Computed values

ordered In₀.₂₅Al₀.₇₅As (No. 215), Al-site Mo, an ordered alloy | DD-RSH-CAM | distance from the Mo atom to its nearest neighbour, As (charge +1): 2.48 Å | displacement of the Mo atom from the lattice site (charge +1): 0.01 Å | distance from the Mo atom to its nearest neighbour, As (charge 0): 2.53 Å | displacement of the Mo atom from the lattice site (charge 0): 0.02 Å